Simulation summary

- hafnium disulphide, ultrathin sheet, +4% uniaxial strain along a shortest lattice vector: LDA ionization energy 6.62 eV
- NaHgAsS3 (space group Cc): PET-MAD-S 1.6 (machine-learned potential) volume 23.7 Å³/atom
- CdCoSe2 (space group Cm, No. 8): GGA-PBEsol largest spin moment on one atom 1.858 μB
- tungsten(VI) oxide (space group Im-3, No. 204), +1.8% shear strain between [001] and [110]: GGA-PBE (remark: doubtful) mean electron mass 0.24 m_e; vs observed: unstrained WO3 (P21/c): electron mass = 0.9 m_e (298 K, approximate value)
- Hf2Ti3Mo3N8 (space group Pm, No. 6), at 15 GPa: r²SCAN density of states within about 0.4 eV of the Fermi level 0.353 states/eV per atom
- ordered W0.5Mo0.5O3 (space group Pmn2_1, No. 31): rev-vdW-DF2 calculated band gap 1.23 eV
- Mo4SSeTe6 (space group Pm, No. 6), +1% uniaxial strain along [010]: r2SCAN+D3(BJ) lattice constant a 5.974 Å, lattice constant b 3.491 Å, lattice constant c 13.71 Å, density 7.318 g/cm³, mean distance to the nearest neighbour 2.626 Å, shortest distance from Mo to its first shell of neighbours 2.429 Å
- Bi2TiWO8 (space group C2), -1.2% uniaxial strain along [010]: GGA-PBE mean electron mass 0.86 m_e
- La3AgGeS7 (space group P6_3, No. 173), -2% biaxial strain in the (0001) plane: r²SCAN lattice constant a 10.28 Å, lattice constant c 5.994 Å, density 4.975 g/cm³, mean distance to the nearest neighbour 2.462 Å, shortest distance from Ag to its first shell of neighbours 2.439 Å, longest distance from Ag to its first shell of neighbours 2.439 Å; vs observed: unstrained La3AgGeS7 (hexagonal, P63): a = 10.36 Å, density = 4.966 g/cm³ (calculated from X-ray cell)
- ordered Ta0.5Nb0.5C (space group P-6m2, No. 187), +1.6% biaxial strain in the (0001) plane: GGA-PBEsol (remark: without LO-TO splitting) top optical phonon 706 cm-1
- AuAsTe2 (space group P3m1): GGA-PBE calculated band gap 0.18 eV
- ordered Zr0.75Ti0.25Se2 (space group Amm2, No. 38): GGA-PBE volume 29.5 Å³/atom